Simulation summary

r2SCAN run on In5GeSe2S2 [C2/m] finished: density of states within about 0.4 eV of the Fermi level = 0.248 states/eV per atom